Simulation summary

crystal  symmetry  system  functional  remark  result
C16H11ClO  P1  (001)-plane biaxial strain: +1%  HSE06+BSE  -  lowest direct exciton binding energy 1.917 eV; lowest bright exciton energy 2.283 eV
ZrNb3FeN5  Imm2  -  PET-OMat-S (machine-learned potential)  -  atomic volume 11.0 A^3/atom
HgAt  Fm-3m  -  r²SCAN  -  density 9.435 g/cm³; mean nearest-neighbour (NN) spacing 3.306 Å; lattice parameter a 6.612 Å; average distance from the Hg site to its 6 nearest neighbors 3.306 Å
V3Zn  Pm-3m  with the lattice vectors of V3Ag  r²SCAN  -  mean nearest-neighbour (NN) spacing 2.725 Å; average distance from the Zn site to its 12 nearest neighbors 2.725 Å
Hf2TiIrO8  C2/m  (001)-plane biaxial strain: -1.5%  GGA-PBEsol  -  calculated bandgap energy 0.00 eV
ZrRh6Al  P4/mmm  +2% biaxial strain in the (001) plane, other dimensions held  GGA-PBEsol  -  DOS within ~0.2 eV of EF 0.836 states/eV per atom; total energy per atom referenced to zero strain 16.89 meV per atom; half-trace of the in-plane stress tensor (compression negative) 9.385 GPa
PbSn4S2Te3  I4/mmm  -  PET-MAD-S 1.6 (machine-learned potential)  without LO-TO splitting  highest Γ-point phonon frequency 193 cm-1
Fe3Ge  Fm-3m  +2% biaxial strain in the (110) plane, other dimensions held  GGA-PBEsol  -  mean nearest-neighbour (NN) spacing 2.456 Å; shortest center-to-vertex distance in the Ge coordination polyhedron 2.455 Å; longest center-to-vertex distance in the Ge coordination polyhedron 2.489 Å
VMn2Ge  P4/mmm  with the lattice vectors of VMn2Si  TM  -  net magnetization 0.25 Bohr magnetons per atom
Ta4CoW5  P4/mmm  -  GGA-PBEsol  -  elastic modulus C13 193.6 GPa; elastic modulus C33 403.3 GPa; elastic modulus C44 84.22 GPa; largest local magnetic moment (spin contribution) 1.127 Bohr magnetons; Poisson's ratio (Voigt–Reuss–Hill average) 0.346; longitudinal sound velocity vl (polycrystalline) 4.650 km s⁻¹
Bi6Se5  C2/m  -  GAM  -  atomic volume 33.1 A^3/atom
In2Al3P5  R3m  -  r²SCAN  -  average electron effective mass 0.35 mₑ
RbTlCu4Cl4I2  Pm  -  r²SCAN  doubtful: two programs disagree under PBEsol  reciprocal of the direction-averaged inverse hole effective mass 5.920 mₑ
lead(II) telluride (PbTe)  P63/mmc  uniaxial strain ε = -1% along [0001]  MACE-MPA-0 (machine-learned potential)  -  total energy per atom referenced to zero strain 0.562 meV per atom; applied uniaxial stress (σ > 0 for tension) -0.503 GPa
PtTi2Se2Te4  P-6m2  -  PBEsol+DMFT  -  calculated bandgap energy 0.00 eV
Ti5NbC3  P31m  -  r²SCAN  -  atomic volume 13.3 A^3/atom
BaAl2TiO6  R32  -  SCAN  -  reciprocal of the direction-averaged inverse hole effective mass 1.034 mₑ
rutile titania  P42/mnm  -  Buckingham (force field)  -  relative total energy (P63/mmc phase taken as zero) -504.1 meV per atom
Cd3SeTe2  P-3m1  -  r²SCAN  -  ΔEf -0.46 eV per atom
RhNiAgTi3  Amm2  -  MACE-MPA-0 (machine-learned potential)  -  lowest optical-branch frequency at the BZ center (negative for an imaginary mode) -71.86 cm-1
TiZnGa2  P4/mmm  -  HSE03  -  Debye temperature derived from elastic moduli 432.9 K
SO2  Aea2  -  HSE06+D3  -  average electron effective mass 2.78 mₑ
MgZn6Se5Te2  R3m  -  PET-OMat-S (machine-learned potential)  -  atomic volume 25.8 A^3/atom
RbAg2TlSe2  P-3m1  -  GGA-PBEsol  -  calculated bandgap energy 0.00 eV